Calculated properties

Calculations on scheelite-type silver pertechnetate (space group #88) with r²SCAN yield a shear modulus of 14 GPa and a modulus of elasticity in tension of 37 GPa. Calculations on As2Te2S (space group #166) with optB86b-vdW yield a volumetric mass density of 5.69 g/cc and an energy relative to competing phases of -7 meV atom⁻¹. With r²SCAN, we obtain for La2Zn4ThO4S5 (space group #115) a theoretical minimum direct band gap of 2.86 eV. With HSE, we obtain for Cu2RhSiS4 (space group #121) a V/N of 18.4 Å3/atom. With r²SCAN+rVV10, we obtain for ScSnS2Br (space group Pnma) an incompressibility of 34 GPa. Calculations on LuWN3 (space group #15) with r²SCAN yield a high-frequency dielectric constant ε∞ of 6.61, a min ω_opt(Γ) of 64 cm-1 and a highest zone-centre phonon wavenumber with the longitudinal-optical (LO) correction of 1053 cm-1. Calculations on Cs12Ag5Bi6CuBr36 (space group #12) with HSE yield a V/N of 37.1 Å3/atom. Calculations on LiAlGe2N4 (space group I-42m) with r²SCAN yield an incompressibility of 176 GPa. With r²SCAN, we obtain for Lu7NiPt16Cu8 (space group I4/mmm) a V/N of 15.7 Å3/atom. With r²SCAN, we obtain for Li3Ti3Ta5Ir8Si8 (space group #160) an E_f of -0.87 eV per atom. With r²SCAN, we obtain for Y2CoOs3Si4 (space group #115) a shear modulus of 96 GPa and a modulus of elasticity in tension of 243 GPa. Calculations on BaHf2SnSe2S4 (space group #31) with r²SCAN+rVV10 yield an E_f of -1.65 eV per atom.